Crystal, Space group, Theory, Result, measured
orthorhombic Zr3Zn2Al, Cmmm, r2SCAN, ⟨q_Bader⟩(Zr) 0.99 e; ⟨q_Bader⟩(Zn) -0.99 e; ⟨q_Bader⟩(Al) -0.99 e, -
Y3ZrCu4, P4/mmm, r2SCAN, small-sphere absorption in water over the 400–700 nm range 26 μm²/μm³; small-sphere absorption in water over the 700–1350 nm range 7.3 μm²/μm³, -
SrRhIrSn2, P4/nmm, r2SCAN, DOS at the Fermi level 0.47 per eV per atom, -
orthorhombic RbYMnSe3, Cmcm, r2SCAN+rVV10, theoretical min. direct gap 2.12 eV, -
monoclinic Au5In2, C2/m, r2SCAN, DOS at the Fermi level 0.29 per eV per atom, -
tetragonal FeRhPt2, P4/mmm, r2SCAN, DOS at the Fermi level 0.63 per eV per atom, -
trigonal MnTiWO6, P-31c, r2SCAN+U, shortest W–O bond length 1.92 angstrom; shortest Ti–O bond length 1.96 angstrom; shortest Mn–O bond length 2.21 angstrom, -
hexagonal RbNpS2, P6_3/mmc, r2SCAN+rVV10, shortest Np–S bond length 2.84 angstrom; shortest Rb–S bond length 3.33 angstrom, -
orthorhombic SrPtAl, Pbcm, r2SCAN, strontium 4d density of states at the Fermi energy per eV per strontium atom 0.43; platinum 5d density of states at the Fermi energy per eV per platinum atom 0.12; aluminum 3p density of states at the Fermi energy per eV per aluminum atom 0.38, -
cubic Pu3SnH, Pm-3m, r2SCAN, ⟨q_Bader⟩(Pu) 0.73 e; ⟨q_Bader⟩(Sn) -1.52 e; ⟨q_Bader⟩(H) -0.68 e, -
PaUTi2O8, P1, r2SCAN+U shifted to the HSE06 gap, refractive index n at 24° from [100] (λ = 589 nm) 2.17; n(589 nm) at 27° from the b axis 2.56; refractive index at 589 nm at 61° to the c axis 2.84, -
tetragonal AgGaO2, I-42d, r2SCAN, theoretical min. direct gap 0.57 eV, "AgGaO2 (β, cristobalite structure, Pna21): band gap 2.18 eV"